Calculated properties

MgZn7Se8 (F-43m), P on Mg's site, an ordered alloy; DD-RSH-CAM; nearest-neighbor P-Se distance (charge state 0): 2.46 Å; off-center displacement of P (charge state 0): 0.92 Å; nearest-neighbor P-Zn distance (charge state -1): 2.43 Å; off-center displacement of P (charge state -1): 0.85 Å